Calculated properties

According to rev-vdW-DF2, the band of the wag of BH2 bonded to Ge and Si (one mode per cell) at the reacting site after the step BH3(g) + H* → BH2* + H2(g) (at a surface Ge atom next to Si) on H-terminated Si(001)-(2×1) (2.4 nm² supercell) (remark: not checked against measurements; the product may have lower forms) has an infrared intensity (per cell, field normal to the surface) of 1.6 km/mol.
According to DFT-PBEsol, the band of the Si-F stretch of F bonded to Si (the lower in wavenumber of 2 such; one mode per cell) on α-quartz SiO2(0001) with 9.7 F per nm² (1.4 nm² cell) (remark: not checked against measurements) has an infrared intensity (per cell, field normal to the surface) of 130 km/mol.